First-principles data

crystal & space group & system & method & remark & result \\
\hline
Cd1 Cu2 Ge1 Te4 & I-42m, No. 121 & - & ωB97X & doubtful & calculated largest E$_{g}$ near the Fermi energy 4.564 eV \\
InRhBr6 & C2 & sheet, 2 layers & optB86b-vdW & - & calculated min. direct gap 1.750 eV \\
Al1 Cl6 Sc1 & R3, No. 146 & neutral vacant chlorine site (site 2 of 2), simulation box of 32 atoms & rev-vdW-DF2 & - & net μ$_{spin}$ per cell 0.999 μ_B; maximum spin magnetic moment on a single atom 0.317 μ_B \\
Ag2 Ca1 Li2 P2 & R-3m, No. 166 & (10-11) facet, 7.3 Å thick & GGA-PBEsol & - & E$_{vac}$ − E$_{VBM}$ 3.45 eV \\
ordered AlP$_{0.5}$Sb$_{0.5}$ & Pmc2$_{1}$, No. 26 & (010) facet, 14.2 Å thick & HSE & - & specific surface energy 0.62 J/m^2 \\
Al3 Ga3 In1 P7 & R3m, No. 160 & neutral vacant aluminum site (site 2 of 3), simulation box of 42 atoms & DFT-LDA & doubtful: the moment doesn't fit the electron count, so bands are partly filled on this k-mesh & net μ$_{spin}$ per cell 1.375 μ_B; maximum spin magnetic moment on a single atom 0.317 μ_B \\
Se2 Ta1 Te2 & Pma2, No. 28 & - & r2SCAN+rVV10 & doubtful: it includes the strain energy of another functional's geometry & mixing enthalpy with respect to P4/mcc TaTe$_{4}$ and P4/mcc TaSe$_{4}$ -6.678 meV/atom \\
Be1 Hg2 Te3 & Cmc2$_{1}$, No. 36 & (100) facet, 6.5 Å thick & HSE & - & CBM depth below vacuum 3.54 eV \\
Rh2Ni3 & R-3m & - & GGA-PBEsol & - & DOS within ~0.2 eV of E$_{F}$ 1.634 states/eV per atom; spin polarization ratio near the Fermi energy -31.12 %; Hill shear modulus 121.8 GPa; polycrystalline Young's modulus (Hill) 312.6 GPa; elastic tensor component C$_{11}$ 442.5 GPa; elastic tensor component C$_{12}$ 166.5 GPa \\
ordered Si$_{0.75}$Ge$_{0.25}$C & Amm2, No. 38 & - & HSE12 & - & average electron effective mass 0.35 m_e \\
K2LiScCl6 & I4/m & (100) surface, 13.8 Å film & r²SCAN & - & CBM depth below vacuum 3.63 eV \\
F6 Pb1 Rb2 Sn1 & R3, No. 146 & oxygen-for-fluorine substitution (next to 1 Sn), site fraction 1/24 & GGA-PBEsol & doubtful & substitutional energy 2.28 eV \\
In1 N1 Ti2 & P6$_{3}$/mmc, No. 194 & bromine-for-nitrogen substitution, site fraction 1/8 & SG4 & - & substitutional energy 5.75 eV \\
Nb3 Ti7 & - & (100)-oriented slab, slab thickness of about 13 Å, indexed in the ordered cell, Ti atoms nearest the surface replaced with Mn & GGA-PBEsol & doubtful & maximum spin magnetic moment on a single atom 0.396 μ_B \\
Sc1 Sn1 Zn1 & Pnma, No. 62 & (010) facet, 8.6 Å thick & r2SCAN+SOC & - & calculated bandgap energy 0.00 eV \\
Ag5 Pd3 & Cmmm, No. 65 & neutral vacant palladium site (next to 10 Ag and 2 Pd), 32-site supercell, μ_Ag at the Ag-rich limit & r2SCAN+SOC & doubtful: it includes the strain energy of another functional's geometry & formation energy E$_{f}$ 0.83 eV \\
PbSb2O6-type manganese antimonate & - & neutral interstitial manganese, simulation box of 27 atoms & PBEsol+SOC & - & net μ$_{spin}$ per cell 20 μ_B; maximum spin magnetic moment on a single atom 4.429 μ_B; max. abs. orbital moment on a single atom 0.001 μ_B \\
copper germanium selenide (Cu$_{2}$GeSe$_{3}$) & Cmc2$_{1}$, No. 36 & (110) facet, 11.7 Å thick & GGA-PBEsol & - & E$_{vac}$ − E$_{VBM}$ 4.96 eV \\
Ag4 Bi1 Sb1 & F-43m, No. 216 & tin-for-bismuth substitution, site fraction 1/4 & DFT-LDA & doubtful: it includes the strain energy of another functional's geometry & substitutional energy -0.14 eV \\
S8 Sn1 Zr4 & R-3m, No. 166 & - & rev-vdW-DF2 & - & DOS within ~0.4 eV of E$_{F}$ 0.396 states/eV per atom \\
La4Zr3ScBi2Sb2 & C2 & - & r²SCAN & - & DOS within ~0.4 eV of E$_{F}$ 1.222 states/eV per atom \\
K2MgSnTe4 & I-42m & neutral Mg vacancy, 32-atom cell & r²SCAN & - & maximum spin magnetic moment on a single atom 0.246 μ_B \\
Au1 Pd3 & I4/mmm, No. 139 & (100) facet, 9.8 Å thick & GGA-PBEsol & - & specific surface energy 1.80 J/m^2 \\
Ir3 Pt1 & I4/mmm, No. 139 & (100) facet, 7.7 Å thick & vdW-DF2 & doubtful: it includes the strain energy of another functional's geometry & specific surface energy 2.08 J/m^2 \\